Computed values

Task: estimate the r2SCAN on HSE06 geometries result for C on O's site next to F on O's site in monoclinic HfO2 (P21/c) (charge +2, spin 1/2, on the O site with 3 Hf at a mean 2.08 Å and the O site with 3 Hf at a mean 2.08 Å, about C1 symmetry, nucleus: O with 1 C at 1.45 Å and 3 Hf at 2.20 to 2.21 Å, 1.45 Å from the atom with the most spin) (remark: in a test radical the isotropic part was over 25% off the all-electron value).
Answer: isotropic ¹⁷O hyperfine coupling a -22.3 MHz and axial ¹⁷O hyperfine coupling b (A∥ = a + 2b) -11.9 MHz

Task: estimate the DD-PBE0 on HSE06 geometries result for chromium on the silicon site (CrSi) in low quartz (O₂Si) (charge -1, spin 3/2, about C2 symmetry, nucleus: O with 1 Si at 1.58 Å and 1 Cr at 1.83 Å, 1.83 Å from the atom with the most spin, mean of 2 alike).
Answer: isotropic ¹⁷O hyperfine coupling a 1.98 MHz, axial ¹⁷O hyperfine coupling b (A∥ = a + 2b) 1.72 MHz, quadrupole coupling eQVzz/h of ¹⁷O -4.05 MHz and net spin on the atom (in its Voronoi cell) 0.041 electrons